| crystal | symmetry | experiment | functional | remark | result |
|---|---|---|---|---|---|
| BaRh$_{2}$Ge$_{2}$(001) slab | I4/mmm, No. 139 | - | r2SCAN | - | surface formation energy 0.8 J/m² |
| yttrium oxysulfide | Amm2, No. 38 | - | r2SCAN | - | ΔH$_{f}$ -3.4 eV per atom |
| BeSbF$_{5}$ | P4/n, No. 85 | - | HSE06 | - | calculated E$_{g}$^dir 6.31 eV; calculated E$_{g}$^SOC 6.19 eV |
| calcium-doped CuScO$_{2}$ with a dopant concentration of 10^19.4 cm⁻³, annealed at 400 °C after growth at 1100 °C, an anion share of 0, a copper share of 1 and a hydrogen partial pressure of 10^−1 bar | - | - | VASP (PBEsol with hybrid band edges) | hydrogen from H2 or its compound with the anion, whichever gives it the lower chemical potential; in holes, at the solubility limit | log10 of the doping limit in cm⁻³ 18.57 |
| BaAlGe(10$\bar{1}$1) slab | P$\bar{6}$m2, No. 187 | - | PET-MAD (on structures that it relaxed, not DFT) | - | activation energy for dissociative chemisorption of NH$_{3}$(g) (ML potential energies and geometries) 0.27 eV; NH$_{3}$ dissociation barrier from the adsorbed state, with energies and relaxed structures from a machine-learned interatomic potential 0.96 eV |
| Sr$_{2}$PdPt | Fm$\bar{3}$m, No. 225 | - | PBE | - | calculated band gap E$_{g}$ 0.0 eV |
| Tl$_{2}$Cu$_{2}$GeS$_{4}$ | P2/c, No. 13 | - | HSE06+D3 | - | total magnetic moment per atom 0.0 μ_B/atom |
| CF$_{2}$I(CH$_{3}$) | - | - | VASP (PBE-MBD) | - | lattice energy E$_{latt}$ 41.4 kJ/mol; theoretical density 2.59 g/cm³ |
| niobium dioxyfluoride | Pma2, No. 28 | NbO2F (ReO3 type, Pm-3m): optical gap = 3.1 eV (diffuse reflectance) | r2SCAN+D4 | - | calculated band gap E$_{g}$ 2.6 eV |
| monoclinic gadolinium aluminum borate | C2, No. 5 | - | r2SCAN | the magnetic order is undecided | maximum local magnetic moment 6.88 μB; magnetisation μ$_{0M}$ 0.45 T |
| BP containing 10^19.8 Be atoms/cm³, grown at 1100 °C and anion richness 0.25 (0 = anion-poor, 1 = anion-rich) | - | - | VASP (PBEsol with hybrid band edges) | in holes, at the solubility limit | log10 of the doping limit in cm⁻³ 18.89 |
| 20 µm of 3C-BN, doped to 2.5e15 cm⁻³ | - | - | PBE bands corrected to HSE06 with PBE electron-phonon scattering, in an energy-diffusion equation | - | electric field at α$_{n}$ = 10⁴ cm⁻¹ 7.37 MV/cm |